## SrGaGeH (space group P3m1)
PBE results
lowest optical phonon at the zone centre (negative if imaginary): 108.4 cm⁻¹

## PdAu6BiIn2 intermetallic (space group P3m1)
r2SCAN results
remark: doubtful: it includes the strain energy of another functional's geometry
energy of formation: -0.07 eV/atom